{"formula": "F-terminated α-Al₂O₃(0001) (15.3 F/nm²)", "case": "ligand transfer F* + Hacac → acac* + HF, which hands acac to a top Al atom (originally bonded to 3 O and 3 F), 1.37 nm² slab cell", "xc": "HSE06-D3(BJ)//r2SCAN+rVV10", "remark": "not checked against measurements; a surface atom is also pulled from its site", "final-state energy before desorption, relative to the separated reactants [eV]": 1.66}
{"formula": "SiMe4 adsorbed on a free monolayer of MoS2, with one top S in 16 missing", "case": "adsorbed as the whole molecule, 0.72 per square nanometre", "xc": "HSE06-D3//r2SCAN+rVV10", "remark": "not checked against measurements", "Ead (negative values indicate attraction to the surface) [eV]": -0.61}
{"formula": "single Mo interstitial in borosilicate glass containing four B per 15 Si atoms", "case": "energetically preferred site of each cell, arithmetic mean over cells", "xc": "DD-PBE0 on r2SCAN geometries", "remark": "not checked against measurements; the glass is a bond-switching model", "(+3/+2) thermodynamic transition level above the valence band edge [eV]": 2.22, "(+2/+1) thermodynamic transition level above the valence band edge [eV]": 4.63, "(+1/0) thermodynamic transition level above the valence band edge [eV]": 7.07}
{"formula": "gas-phase dissociative electron attachment e⁻ + BH2(OEt) → BH2 + OEt⁻", "xc": "CCSD(T)//ωB97X-D3(BJ)", "remark": "not checked against measurements", "0 K thermochemical limit for the reaction [eV]": 4.37}
{"formula": "clean (2×2) adatom-reconstructed Si(111) surface, with rest atoms, after uptake of 5.2 H atoms/nm²", "case": "1.53 nm² slab cell", "xc": "RPBE//r2SCAN+rVV10", "remark": "a rebuilt layer, which a real surface needn't reach; r2SCAN+rVV10 missed its lab check on level shifts", "vacuum level shift relative to the unmodified surface, referenced to the electrostatic potential deep in the slab [eV]": -0.08}
{"formula": "aqueous cleavage of the Si-Si bond of Si(OH)3-SiH2BH3⁻ (a cluster model of boron-doped silicon) by F⁻", "case": "with 3 extra explicit water molecules and 1 M etchant, via an associative route", "xc": "ωB97M-V/SMD//B3LYP-D4", "remark": "this method missed its lab check; continuum solvation is poor at so high a charge", "gas-phase electronic energy component of the Gibbs free energy of activation at 25 °C [kJ mol⁻¹]": 210.1, "implicit solvation term in ΔG‡ (25 °C) [kJ mol⁻¹]": -170.6, "ΔZPVE term in ΔG‡ (25 °C) [kJ mol⁻¹]": 12.6, "thermal enthalpy term in the activation free energy at 25 °C [kJ mol⁻¹]": -5.9, "−TΔ‡S (25 °C) [kJ mol⁻¹]": 68.0}
{"formula": "SiMe3(NMe2) adsorbed on amorphous HfO2 with 6.7 OH per nm²", "case": "coverage 0.84 per nm², intact", "xc": "r2SCAN+rVV10", "remark": "not checked against measurements; one small patch, and a learned potential made the glass", "Ead (negative values indicate attraction to the surface) [eV]": -1.18}
{"formula": "elementary step CH₃O* + * → CH₃* + O* on Co(0001)", "xc": "rev-vdW-DF2", "breaking C-O bond distance at the TS [Å]": 1.90, "TS imaginary mode frequency with a frozen slab (absolute value) [cm-1]": 590, "net Bader charge of the adsorbate at the transition state [e]": -0.70, "ΔZPE‡ (forward) [eV]": -0.11}
{"formula": "CaPd5", "sg": "P6/mmm", "case": "r2SCAN structure", "xc": "HSE06 + Boltzmann transport with a constant mean free path", "remark": "the same calculation in r2SCAN missed its lab check; the mean Hall coefficient's sign depends on the scattering that is assumed", "low-field Hall coefficient R0 for H ∥ a at T = 295 K [×10⁻¹⁰ m³/C]": 0.109, "low-field ordinary Hall coefficient RH at 295 K for B ∥ c [×10⁻¹⁰ m³/C]": 1.21, "ordinary Hall coefficient R0 in the weak-field limit at 295 K, averaged over directions (negative for electron-like carriers) [×10⁻¹⁰ m³/C]": 0.475}
{"formula": "gaseous PCl5", "case": "name: phosphorus pentachloride", "xc": "binary-encounter-Bethe (BEB) theory on Hartree-Fock orbitals with an ωB97M-V threshold", "remark": "not checked against measurements", "rate coefficient for ionization by electron impact (Maxwell–Boltzmann distribution, k_BT_e = 2 eV) [m³/s]": 2.6e-16, "rate coefficient for ionization by electron impact (Maxwell–Boltzmann distribution, k_BT_e = 3 eV) [m³/s]": 2.7e-15, "rate coefficient for ionization by electron impact (Maxwell–Boltzmann distribution, k_BT_e = 5 eV) [m³/s]": 2e-14, "rate coefficient for ionization by electron impact (Maxwell–Boltzmann distribution, k_BT_e = 10 eV) [m³/s]": 1.2e-13}
{"formula": "the Ir2Si-terminated MnP-type IrSi(101) / 7.3 Cl atoms per nm² / Ir2Si-terminated MnP-type IrSi(101) junction", "case": "listed from the bottom up, close-packed rows parallel, the two leads twinned", "xc": "r2SCAN + Landauer transport", "remark": "this method missed its lab check on sharp joins of pure metals; an idealized interface; may not be converged", "resistance-area product [fΩ m²]": 8.28, "average reflection probability R [%]": 67.1, "conductance per area from the Landauer formula [×10¹⁵ S/m²]": 0.08104}
{"formula": "Ir(CH₂CHCH₂)(CH₂CHCH) on Ir(111)", "xc": "rev-vdW-DF2", "Bader charge on the adsorbate (net) [e]": -0.08, "ΔΦ (after minus before adsorption) at one adsorbate per 1.03 nm² [eV]": -1.27, "harmonic ν_max of the adsorbate [cm-1]": 3097}
{"formula": "clean TiN(100) surface", "case": "Mo(C6H6)2 adsorbed on a full inhibitor layer of aniline (bound by aniline → C6H6N* + ½ H2; 4.5 per nm²), less one molecule per cell,, in-plane cell area 1.78 nm²", "xc": "transition-state theory on optB88-vdW//r2SCAN+rVV10", "remark": "not checked against measurements; a structure isn't fully relaxed; with estimated vibrations", "activation energy of non-dissociative desorption at 250 °C (Arrhenius) [eV]": 0.87, "log10(k_des/s⁻¹) for molecular desorption at 150 °C": 6.1, "log10(k_des/s⁻¹) for molecular desorption at 250 °C": 8.1, "log10(k_des/s⁻¹) for molecular desorption at 350 °C": 9.4}
{"formula": "AlMe2(OiPr) adsorbed on β-Si3N4(0001) with 6.0 NH2 and 6.0 NH per nm²", "case": "adsorbed as the whole molecule, 0.67 per square nanometre", "xc": "ωB97M-V//r2SCAN+rVV10", "remark": "not checked against measurements; counts from the monomer, though the vapour can be largely dimers", "Ead (negative values indicate attraction to the surface) [eV]": -1.83}
{"formula": "ruthenium (Ru)", "sg": "P6₃/mmc", "case": "P trapped at a vacancy, P coordinated by 12 Ru", "xc": "r²SCAN", "remark": "rough, from a coarse k-mesh", "relaxation volume [Å3]": -1.3}
{"formula": "P substituting for W at the coincidence interface of tetragonal WSi2(110) with Si-terminated 3C-SiC(111)", "case": "substituting on the most compressed W site, one solute atom per 0.71 nm², matched at 4:9 surface cells, rotated by 0.2°, SiC strained by -1.7% and -2.5%", "xc": "r²SCAN", "remark": "not checked against measurements; an idealized interface, with no sites tried inside the SiC", "ΔE_seg from a substitutional site in bulk WSi₂ (negative = attractive) [eV]": -2.52}
{"formula": "the gas-phase reaction Ru(C2H5)Cp(CO)2 + SiH(OSiH3)3 → RuHCp(CO)2 + Si(OSiH3)3(CH2CH3)", "case": "second reactant: a molecular model of a hydride; surface modeled: silica", "xc": "PBE0-D3(BJ)//ωB97X-D3(BJ)", "remark": "not checked against measurements", "ΔH of reaction at 298 K [kJ mol⁻¹]": -82.3}
{"formula": "gas-phase reaction NbH5 + NH3 → NbH4(NH2) + H2", "xc": "transition-state theory on PBE0-D3(BJ)//ωB97M-V", "remark": "not checked against measurements; the reactants first form a complex; the barrier from the reactants' complex may be much higher; at the collision or kT/h limit", "log10 of the pseudo-first-order rate constant in s⁻¹ at 100 Pa of co-reactant and 200 °C": 7.0, "log10 of the pseudo-first-order rate constant in s⁻¹ at 100 Pa of co-reactant and 300 °C": 7.0, "log10 of the pseudo-first-order rate constant in s⁻¹ at 100 Pa of co-reactant and 400 °C": 6.9}
{"formula": "ClF₃ on fluorinated monoclinic ZrO₂(1̄11) with 18.0 F/nm²", "case": "adsorbed as the whole molecule, 0.75 per square nanometre", "xc": "r2SCAN+rVV10", "remark": "partly dissociated, with a bond stretched by over 18%; the surface is metastable, as it has a lower form; a bond of the surface opens", "deformation energy of the surface [eV]": 0.77, "adsorbate deformation energy [eV]": 0.62, "ΔE_int of the deformed adsorbate and slab [eV]": -2.33, "nonlocal correlation contribution to the adsorption energy (dispersion) [eV]": -0.25, "ΔZPE_ads [eV]": 0.04, "highest-frequency harmonic mode of the adsorbate [cm-1]": 750}
{"formula": "non-crystalline InGaZnO₄ formed by cooling at 270 kelvin per picosecond", "case": "O atom (bonded to 3 In and 1 Zn; 2.99 Å from the defect) at an O vacancy holding one H (charge -1; as H on metal; the missing O was bonded to 2 In, 1 Ga and 1 Zn; nearest metals Ga at 1.8 Å, Zn at 1.9 Å, In at 2.3 Å, In at 3.5 Å and In at 3.6 Å)", "xc": "LAK on r2SCAN geometries", "remark": "such values missed their lab check; a learned potential made the glass; metals trap two of the electrons, and in HSE06 such forms are almost never as stable as charge +1; includes a lasting rearrangement of the glass", "¹⁷O quadrupolar coupling constant C_Q [MHz]": 3.37}
{"formula": "vacancy-compensated Sr-doped Pca2₁ ZrO₂, Sr on 3.12% of cation sites and vacancies on 1.56% of O sites", "case": "biaxially strained (0%) (111) film, one Zr₃₁SrO₆₃ special quasi-random supercell, monodomain state, direction 1 the long axis and direction 3 the polar axis, with P measured from fluorite", "xc": "r2SCAN+rVV10", "remark": "not checked against measurements", "C11 [GPa]": 359, "C22 [GPa]": 362, "C33 [GPa]": 358, "C23 [GPa]": 119, "C13 [GPa]": 109, "C12 [GPa]": 140}
{"formula": "(100) face of Cu₂O with 5.6 bridging OH groups per square nanometer, as a model of natively oxidized copper, against methylated amorphous SiO₂ with 2.8 Si-CH₃ and 1.4 OH groups per square nanometer, as a model of SiOCH", "case": "initial uptake of bis(ethylcyclopentadienyl)ruthenium after the inhibitor butylphosphonic acid (100 Pa; a layer with a one-molecule gap in each cell wherever it stays, which leaves SiOCH with none), partial pressure of the precursor: 10 Pa", "xc": "transition-state theory on r2SCAN+rVV10 (no better than guessing on published processes)", "remark": "this method missed its lab check on sticking probabilities; first steps on ideal surfaces, not a film's selectivity; one patch of a glass that a learned potential made; the limits are for a further step that takes 1 s or no time; the slab may have a lower form; this approach missed its lab check on selectivity; uptake on SiOCH may be too high; uptake on oxidised Cu is rough", "log₁₀ of uptake rate on oxidized Cu over SiOCH (lower limit, 150 °C)": -17.8, "upper bound of the log10 uptake-rate ratio of oxidised Cu to SiOCH at 150 °C": -13.8}
{"formula": "In₂O₃:Si (Ia-3, [Si] = 9.5×10²⁰ cm⁻³, 3.12% of In sites)", "case": "ordered neutral dopants, site CN = 6 (O neighbors), undoped-host lattice (r2SCAN), site sym. -3, w/o SOC", "xc": "TASK on r2SCAN geometries", "remark": "not checked against measurements; another form is close in energy, and other methods may prefer it", "electron–dopant scattering potential (rms matrix element × cell volume) for states 0.62 Å⁻¹ apart and 1.21 eV from the band edge [eV Å³]": 15}
{"formula": "intermediate in the gas-phase reaction Ir(CH₂CHCH₂)(CO)₃ + Si₂H₆ → Ir(SiH₃)(CO)₃ + SiH₃CH₂CHCH₂", "case": "singlet, with only the breaking Ir–C and forming Ir–Si bonds present among the reacting bonds", "xc": "PBE0-D3(BJ)//ωB97X-D3(BJ)", "remark": "not checked against measurements", "relative enthalpy ΔH at 298 K (isolated reactants taken as zero) [kJ mol⁻¹]": -73.6}